First-principles data

Q: What does PBE give for LaYAl$_{2}$O$_{6}$ (R32) (+2% biaxial (0001) strain at constant perpendicular cell length)?
A: The hole effective mass (harmonic mean over directions) is 0.989 m_0, the elastic strain energy is 11.87 meV per atom and the average in-plane stress (σ$_{xx}$ + σ$_{yy}$)/2 (tensile > 0) is 8.842 GPa.

Task: estimate the PBEsol+D3 result for cubic perovskite cesium cadmium bromide (remark: doubtful).
Answer: hole effective mass (harmonic mean over directions) 0.460 m_0

Q: What does LDA give for HgBe$_{3}$S$_{2}$Se$_{2}$ (Pmm2) ((010)-plane biaxial strain: +2%)?
A: The hole effective mass (harmonic mean over directions) is 0.616 m_0, the elastic strain energy is 6.890 meV per atom and the average in-plane stress (σ$_{xx}$ + σ$_{yy}$)/2 (tensile > 0) is 3.292 GPa.

Task: estimate the r²SCAN result for PbBi$_{2}$TiO$_{6}$ (R3) (+2% biaxial (0001) strain at constant perpendicular cell length).
Answer: hole effective mass (harmonic mean over directions) 0.892 m_0, elastic strain energy 9.775 meV per atom and average in-plane stress (σ$_{xx}$ + σ$_{yy}$)/2 (tensile > 0) 5.190 GPa

Task: estimate the PBE result for monoclinic silver carbonate (remark: doubtful).
Answer: hole effective mass (harmonic mean over directions) 1.157 m_0

Task: estimate the PBE result for K$_{2}$NaCl$_{3}$ (I4/mmm) (-3% biaxial (001) strain at constant perpendicular cell length).
Answer: hole effective mass (harmonic mean over directions) 1.786 m_0, elastic strain energy 11.12 meV per atom and average in-plane stress (σ$_{xx}$ + σ$_{yy}$)/2 (tensile > 0) -1.756 GPa

Q: What does PBE give for lithium tungstate (Fd$\bar{3}$m)?
A: The hole effective mass (harmonic mean over directions) is 1.787 m_0.

Q: What does r2SCAN+rVV10 give for Na3PaF8 (I4/mmm) (-1.2% uniaxial strain along [001]) (remark: doubtful)?
A: The hole effective mass (harmonic mean over directions) is 2.889 m_0.

Task: estimate the PW91 result for monoclinic hafnia (P2$_{1}$/c) ((001)-plane biaxial strain: +1%).
Answer: hole effective mass (harmonic mean over directions) 2.268 m_0, elastic strain energy 2.977 meV per atom and average in-plane stress (σ$_{xx}$ + σ$_{yy}$)/2 (tensile > 0) 3.998 GPa

Q: What does PBE give for Ge$_{3}$SiO$_{8}$ (Immm) (uniaxial [100] strain of -1.2%)?
A: The hole effective mass (harmonic mean over directions) is 1.357 m_0, the elastic strain energy is 1.854 meV per atom and the uniaxial stress (tension positive) is -5.338 GPa.

Task: estimate the GLLB-SC result for KCsClI (P4/mmm) (pressurized to 2 GPa) (remark: doubtful).
Answer: hole effective mass (harmonic mean over directions) 0.937 m_0

Task: estimate the PBEsol result for PbAl2ZrO6 (P4/mmm) (remark: doubtful).
Answer: hole effective mass (harmonic mean over directions) 0.461 m_0

Q: What does PBE give for orthorhombic tantalum(V) nitride (+1.6% biaxial (001) strain at constant perpendicular cell length) (remark: doubtful)?
A: The hole effective mass (harmonic mean over directions) is 0.486 m_0.

Q: What does PBE give for SnC$_{2}$O$_{6}$ (C222) (remark: doubtful)?
A: The hole effective mass (harmonic mean over directions) is 1.930 m_0.

Q: What does r²SCAN give for Mg2Cd2ZnHgTe6 (C2) (+0.5% biaxial strain in the (100) plane)?
A: The hole effective mass (harmonic mean over directions) is 0.260 m_0, the elastic strain energy is 0.218 meV per atom and the average in-plane stress (σ$_{xx}$ + σ$_{yy}$)/2 (tensile > 0) is 0.208 GPa.

Q: What does TPSS give for ScInO$_{3}$ (R3c) ((10$\bar{1}$0)-plane biaxial strain: +0.75%)?
A: The hole effective mass (harmonic mean over directions) is 1.881 m_0.

Task: estimate the PBEsol result for open-framework silicon (Si24) (Cmcm) ((100)-plane biaxial strain: +3%).
Answer: hole effective mass (harmonic mean over directions) 0.293 m_0, elastic strain energy 22.41 meV per atom and average in-plane stress (σ$_{xx}$ + σ$_{yy}$)/2 (tensile > 0) 5.319 GPa
Experimentally, unstrained Si (diamond, Fd-3m) has a hole mass of 0.52 m_e (300 K).

Q: What does r²SCAN give for B3Al3P5As (Pmm2)?
A: The hole effective mass (harmonic mean over directions) is 0.308 m_0.

Q: What does PBEsol give for Hf$_{3}$ZrO$_{8}$ (Amm2) (remark: doubtful)?
A: The hole effective mass (harmonic mean over directions) is 1.174 m_0.

Q: What does r²SCAN give for indium tantalate (Cmmm) (at the lattice parameters of InVO$_{4}$)?
A: The hole effective mass (harmonic mean over directions) is 1.720 m_0.

Task: estimate the PBEsol result for GeSi$_{2}$N$_{4}$ (Imma).
Answer: hole effective mass (harmonic mean over directions) 0.685 m_0

Q: What does PBE give for ZnSiPAs (I2$_{1}$2$_{1}$2$_{1}$)?
A: The hole effective mass (harmonic mean over directions) is 0.211 m_0.

Q: What does PBE+D4 give for monoclinic sodium hydroxide (P2$_{1}$/m) (+2% biaxial (001) strain at constant perpendicular cell length) (remark: doubtful)?
A: The hole effective mass (harmonic mean over directions) is 1.378 m_0.

Task: estimate the LDA result for germania (Cc) ((001)-plane biaxial strain: -1.5%) (remark: doubtful).
Answer: hole effective mass (harmonic mean over directions) 4.155 m_0